Relaxed structures from a DFT study of a free-standing (110) film of 6 cation layers cut from tetragonal (P42/nmc) Hf0.5Zr0.5O2; indexed on a 3.6 × 3.6 × 5.2 Å cell, Hf and Zr in alternate planes, with 1 × (O replaced by 2 F) on each face per 26 Å² cell

They can include metastable forms, forms that only their symmetry keeps from distorting, and reference structures, such as a clean host or a free molecule. Many lattices were held, and may come from another functional. Learned potentials proposed many of the starting structures, and made any amorphous part.

A film (4 F, 6 Hf, 22 O and 6 Zr atoms), relaxed in r2SCAN+rVV10:
38
Lattice="5.0625 0 0 0 5.1806 0 0 0 29.8" pbc="T T F"
F 1.145 0.149 7.024
O 3.671 5.107 7.263
F 0.949 2.799 7.586
Hf 4.823 1.177 8.189
Zr 2.351 4.24 8.4
O 3.481 2.556 8.811
O 1.23 0.594 9.519
O 3.782 0.176 9.813
O 1.503 3.353 10.259
Hf 2.702 1.77 10.713
Zr 0.213 4.641 11.166
O 4.056 3.008 11.554
O 1.29 1.078 12.127
O 3.785 0.628 12.414
O 0.991 3.826 12.962
Hf 4.853 2.188 13.369
Zr 2.336 5.112 13.798
O 3.535 3.473 14.215
O 1.254 1.533 14.761
O 3.821 1.087 15.04
O 1.558 4.298 15.621
Hf 2.739 2.653 16.015
Zr 0.212 0.395 16.442
O 4.059 3.941 16.874
O 1.277 1.99 17.389
O 3.773 1.541 17.673
O 0.99 4.761 18.281
Hf 4.861 3.116 18.646
Zr 2.369 0.81 19.099
O 3.581 4.409 19.566
O 1.306 2.444 19.991
O 3.863 2.02 20.283
O 1.602 0.032 21.018
Hf 2.72 3.521 21.375
Zr 0.249 1.41 21.66
F 4.068 4.922 22.221
O 1.351 2.701 22.541
F 3.842 2.427 22.776

A film (4 F, 6 Hf, 22 O and 6 Zr atoms), relaxed in r2SCAN+rVV10:
38
Lattice="5.0625 0 0 0 5.1806 0 0 0 29.7" pbc="T T F"
F 3.997 4.182 7.008
O 4.251 1.602 7.313
F 1.428 4.386 7.413
Zr 2.979 0.478 8.192
Hf 0.04 3.056 8.358
O 1.675 1.889 8.834
O 3.734 4.239 9.502
O 4.081 1.669 9.925
O 1.124 4.098 9.938
Hf 2.461 2.809 10.709
Zr 4.933 0.067 11.085
O 1.593 1.211 11.591
O 3.64 3.866 12.08
O 1.086 4.002 12.488
O 4.098 1.218 12.714
Zr 2.359 0.196 13.411
Hf 4.857 2.877 13.676
O 1.489 1.825 14.265
O 3.607 4.22 14.689
O 1.082 4.27 15.033
O 3.925 1.7 15.329
Hf 2.35 2.918 15.98
Zr 4.849 0.125 16.308
O 1.177 1.565 16.92
O 3.799 3.728 17.288
O 1.284 4.059 17.619
O 3.972 0.991 18.073
Hf 0.202 2.537 18.574
Zr 2.679 4.88 18.988
O 1.394 1.204 19.56
O 3.752 3.254 19.88
O 1.21 3.631 20.207
O 3.509 0.507 20.875
Hf 2.332 2.152 21.299
Zr 4.823 4.287 21.556
F 1.058 0.702 22.193
O 3.685 3.031 22.44
F 1.178 3.2 22.692
